Within r2SCAN+rVV10, Cs3NaU3Se8 [R-3m] is found to have a nearest neighbours (U–Se) of 2.82 Å, a nearest neighbours (Na–Se) of 3.02 Å and a nearest neighbours (Cs–Se) of 3.56 Å.
BiU2N2 [I4/mmm] was studied in r2SCAN, where its states at the Fermi level equals 0.58 per eV per atom.
Within r2SCAN, MnIrZnGa [F-43m] is found to have a magnetisation of 0.79 T and a spin polarisation at Fermi level of 18 %.
CeNi12B6 [Cmc21] was studied in r2SCAN, where its formation energy equals -0.40 eV/atom.
HfZn2Ge2 [Cmcm] was studied in r2SCAN, where its field gradient Vzz (Hf) equals 2.03 ×10²¹ V/m², its field gradient's asymmetry (Hf) equals 0.05, its quadrupole coupling size (Hf) equals 165 MHz and its highest NQR line (Hf) equals 35.4 MHz.
Within r2SCAN, Ti2RhCu [I4/mmm] is found to have a states at the Fermi level per eV per atom of its element (Ti 3d) of 1.18, a states at the Fermi level per eV per atom of its element (Rh 4d) of 0.34 and a states at the Fermi level per eV per atom of its element (Cu 3d) of 0.20.
Within r2SCAN, Ca5Pd4Ag [P4/mmm] is found to have a field gradient Vzz (Ag) of 0.81 ×10²¹ V/m² and a field gradient's asymmetry (Ag) of 0.00.
CsTlSnCl4 [I4mm] was studied in r2SCAN+rVV10, where its nearest neighbours (Sn–Cl) equals 2.61 Å, its nearest neighbours (Tl–Cl) equals 2.90 Å and its nearest neighbours (Cs–Cl) equals 3.32 Å.
Within r2SCAN, Ir2ZrGa [I4/mmm] is found to have a shear modulus of 86.5 GPa, a Young's modulus of 230 GPa, a Poisson ratio of 0.33, a density of 14.3 g/cm³, a hydrostatic bulk modulus of 226 GPa and a universal anisotropy index of 0.93.
CaPd2Al9 [I41/amd] was studied in r2SCAN, where its quadrupole coupling size (Pd) equals 28.5 MHz and its highest NQR line (Pd) equals 8.21 MHz.
BaCuSi2As3 [Pnma] was studied in r2SCAN, where its nearest neighbours (Si–Si) equals 2.34 Å, its nearest neighbours (Si–As) equals 2.37 Å, its nearest neighbours (Cu–As) equals 2.46 Å and its nearest neighbours (Ba–As) equals 3.30 Å.
Y3Ni2Au [P4/mmm] was studied in r2SCAN, where its electrons per atom (filled shells, Y 4d) equals 2.2, its band centre from the Fermi level (filled shells, Y 4d) equals -2.20 eV, its electrons per atom (filled shells, Ni 3d) equals 8.9, its band centre from the Fermi level (filled shells, Ni 3d) equals -1.79 eV, its electrons per atom (filled shells, Au 5d) equals 9.6 and its band centre from the Fermi level (filled shells, Au 5d) equals -5.17 eV.